compound  case  functional  N↑ − N↓ in the atom's Voronoi cell [electrons]
monoclinic HfO2  complex formed by zirconium incorporated on the hafnium sublattice and niobium incorporated on the hafnium sublattice, charge 0, spin 1/2, about C1 symmetry, nucleus: Hf with 7 O at 2.04 to 2.26 Å, 3.29 Å from the atom with the most spin  DD-PBE0 on HSE06 geometries  0.001